## Ga3AlAs3N (Pm)
PET-OMAD-S (machine-learned potential) results
ΔE_mix vs. Pm Ga3AlN4 and Pm Ga3AlAs4: 173.3 meV/atom